* oxygen vacancy near the interface of germanium (001) with GeO₂, 5.1 Å into the amorphous GeO2 from interface 2, total charge 0, reaction: Ge-Ge + H2 → Ge-H + H-Ge: HISS + transition-state theory with a kT/h prefactor (remark: one path at one site in one model; may include a change elsewhere in the stack; not checked against measurements) log10(kf/s⁻¹) with zero-point energy correction at 125 °C -8.2, log10(kf/s⁻¹) with zero-point energy correction at 400 °C 0.6, common logarithm of the zero-point-corrected back-reaction rate in s⁻¹ at 125 °C -23.3, common logarithm of the zero-point-corrected back-reaction rate in s⁻¹ at 400 °C -8.3
* an O vacancy near the interface of SiO2 on Si(001), 0.0 Å into the Si from interface 1, total charge 0, reaction: Si-Si + H2O → Si-OH + H-Si: HSE06 + transition-state theory with a kT/h prefactor (remark: one path at one site in one model; the bonds that change differ from those named; may include a change elsewhere in the stack; not checked against measurements) log10(kf/s⁻¹) with zero-point energy correction at 125 °C -12.3, log10(kf/s⁻¹) with zero-point energy correction at 400 °C -1.8, common logarithm of the zero-point-corrected back-reaction rate in s⁻¹ at 125 °C -15.1, common logarithm of the zero-point-corrected back-reaction rate in s⁻¹ at 400 °C -3.5